Calculated properties

With mBJ, we obtain for Sn₂Ge₂SSe₃ (Pm) a calculated smallest direct gap of 1.201 eV. Calculations on ordered In₀.₅Al₀.₅P (P-4m2) (ε_[001] = -3%, uniaxial) with GFN1-xTB (tight binding) yield a volume of 24 Å³/atom. Calculations on ordered Ga₀.₅Al₀.₅Sb (R3m) (biaxially strained by +1.2% in the (0001) plane) with PET-OMAD-S (machine-learned potential) yield an energy relative to the unstrained cell of 2.752 meV/atom and a mean in-plane stress, positive in tension of 1.250 GPa. Calculations on Hf3TiO8 (P2/m) (at 3 GPa) with WC yield a calculated smallest direct gap of 2.446 eV. With PET-OMat-S (machine-learned potential), we obtain for TiPtSi (F-43m) a bulk modulus of 163 GPa. With DFT-PBE, we obtain for Co₆WNb (P-6m2) (NM calculation) (remark: doubtful) a density of states within about 0.2 eV of the Fermi level of 1.013 states/eV per atom. With DFT-PBE, we obtain for Pb₆S₃SeTe₂ (C2/m) (ε_[100] = +1.6%, uniaxial) an energy relative to the unstrained cell of 1.114 meV/atom and a uniaxial stress, positive in tension of 0.749 GPa. With DFT-PBEsol, we obtain for PdTi₂ZrSi₄ (Pmmm) an energy of formation of -0.6 eV/atom. Calculations on ordered Hf₀.₂₅Ti₀.₇₅O₂ (Cm) (biaxially strained by -0.5% in the (100) plane) with DFT-PBE yield a lattice constant a of 12.57 Å, a lattice constant b of 3.807 Å, a lattice constant c of 6.685 Å, a density of 4.874 g/cm³, a mean distance to the nearest neighbour of 1.879 Å and a shortest distance from Hf to its first shell of neighbours of 1.949 Å. With SevenNet-0 (machine-learned potential), we obtain for hcp Co (P63/mmc) a lowest optical phonon at the zone centre (negative if imaginary) of 134.3 cm⁻¹. With MACE-MPA-0 (machine-learned potential), we obtain for AlIn₂P₂As (Imm2) (ε_[010] = -1%, uniaxial) an energy relative to the unstrained cell of 0.663 meV/atom and a uniaxial stress, positive in tension of -0.841 GPa. With DFT-PBE, we obtain for ReSnS2Te2 (Imm2) a density of states within about 0.4 eV of the Fermi level of 0.398 states/eV per atom.